DFT results

We ran rev-vdW-DF2 on atomic I on MeCp/Rh(111) (1.9 MeCp per nm²) (1.57 nm² cell) (remark: this method missed its lab check on clean surfaces) and found that its E_ad (negative = bound) is -3.34 eV.
When MoH2Cp2 adsorbed on Mo(321) precovered with 1.8 (Cp) per nm² (1.67 nm² cell) is calculated with RPBE//rev-vdW-DF2 (remark: the same calculation in rev-vdW-DF2 missed its lab check on clean surfaces; an adsorbate's ring lies on the surface, and has nearly left its metal; an adsorbed state may be short-lived; it may split as it lands), the E_ad (negative = bound) is -0.28 eV and the change in adsorption energy relative to the clean surface (positive = weaker binding) is 1.93 eV.
We ran optB88-vdW//rev-vdW-DF2 on Si2H6 on Si-terminated Mo3Si(110) with 14.8 F atoms per nm² preadsorbed (1.35 nm² cell) (remark: the same calculation in rev-vdW-DF2 missed its lab check on clean surfaces; the surface itself rearranges; the layer rearranges into a lower form than its reference; it may split as it lands; may include a further rebuilding of the surface) and found that its E_ad (negative = bound) is -0.44 eV.
We ran RPBE//rev-vdW-DF2 on Ru(acac)3 on the H-covered Ru(10-15) surface (H coverage 8.9 nm⁻²) (1.69 nm² cell, acac: acetylacetonate) (remark: the same calculation in rev-vdW-DF2 missed its lab check on clean surfaces) and found that its E_ad (negative = bound) is 1.06 eV and its change in adsorption energy relative to the clean surface (positive = weaker binding) is 2.50 eV.
When adsorption of CF2 on fluorinated wurtzite ZnO(0001) carrying 5.6 bridging F per square nanometre (coverage 0.92 per nm², intact) is calculated with ωB97M-V//r²SCAN+rVV10 (remark: not checked against measurements; the slab has an unscreened polarization field; a bond of the surface opens), the energy of adsorption, negative when adsorption is favorable is -1.95 eV.
We ran optB88-vdW//rev-vdW-DF2 on adsorbed SiH3CH3 on tetragonal WSi2(112) (Si termination, 18.5 W/nm² preadsorbed) (1.24 nm² cell) (remark: the same calculation in rev-vdW-DF2 missed its lab check on clean surfaces; an adsorbed state may be short-lived; it may split as it lands; the layer is metastable) and found that its E_ad (negative = bound) is -2.77 eV.
We ran RPBE-D3//r²SCAN+rVV10 on SiH3(NMe2) adsorbed on bare 4H-SiC(11-20) (coverage 0.93 per nm², intact) (remark: the same calculation in r2SCAN+rVV10 missed its lab check; at best metastable, as a reacted form is lower in r2SCAN+rVV10) and found that its energy of adsorption, negative when adsorption is favorable is -1.51 eV.
When AlCl3 adsorbed on Al-terminated RuAl(100) precovered with 1.9 tmm per nm² (1.07 nm² cell, tmm: trimethylenemethane) is calculated with rev-vdW-DF2 (remark: this method missed its lab check on clean surfaces), the E_ad (negative = bound) is -2.57 eV and the change in adsorption energy relative to the clean surface (positive = weaker binding) is -0.03 eV.
We ran rev-vdW-DF2//r²SCAN+rVV10 on pyridine adsorbed on bare Ge(111), with adatoms and rest atoms (2×2) (coverage 0.60 per nm², intact) (remark: the same calculation in r2SCAN+rVV10 missed its lab check) and found that its energy of adsorption, negative when adsorption is favorable is -0.63 eV.
When O3 adsorbate on a clean amorphous HfO2 substrate (coverage 0.84 per nm², intact) is calculated with RPBE-D3//r²SCAN+rVV10 (remark: not checked against measurements; one small patch, and a learned potential made the glass), the energy of adsorption, negative when adsorption is favorable is -0.85 eV.
We ran RPBE-D3//r²SCAN+rVV10 on SiHCl3 adsorbed on GaN(0001) with NH2 on 3/4 of the top Ga atoms and NH3 on the remaining 1/4 (coverage 0.95 per nm², intact) (remark: not checked against measurements; the slab has an unscreened polarization field) and found that its energy of adsorption, negative when adsorption is favorable is -0.36 eV.
We ran r²SCAN+rVV10 on adsorption of B2H6 on bare hexagonal La2O3(0001) (coverage 0.83 per nm², intact) (remark: not checked against measurements; at best metastable, as a reacted form is lower in r2SCAN+rVV10) and found that its energy of adsorption, negative when adsorption is favorable is -0.37 eV.